First-principles data

At the DFT-HSE06 level, TiSi2O6 (space group C222) (on the lattice of GeSi2O6) shows a theoretical minimum vertical band gap of 6.473 eV.

According to DFT-PBE, YInSc₂Al₂N₆ (space group C2) has a cell length a of 5.539 angstrom, a lattice parameter b of 9.524 angstrom, a c lattice constant of 5.536 angstrom, a crystal density of 5.256 g/cm³, an avg. NN distance r_NN of 2.141 angstrom and a lattice angle β of the conventional cell of 111.0 °.

According to DFT-PBEsol, In₂GaAlN₄ (space group Pm) (-1% uniaxial strain along [001]) has an atomic volume of 13.1 A^3/atom.

At the MS2 level, K2NiF4-type Sr₂ZrO₄ (at 12 GPa) shows an orientationally averaged effective hole mass (harmonic average) of 1.450 mₑ.